DFT results

r²SCAN+rVV10 run on bare a-Al2O3, (1-ethyl-1,4-cyclohexadiene)(ethylbenzene)ruthenium adsorbed, in-plane cell area 1.11 nm² (remark: crowded by its periodic images; includes a rearrangement of the surface; one patch of a glass that a learned potential made) finished: shortest distance from the molecule's Ru to the surface's Al = 2.59 Å, elongation of the molecule's most stretched Ru-C bond on adsorption = 4 %, net Bader charge of the adsorbed molecule = 0.13 e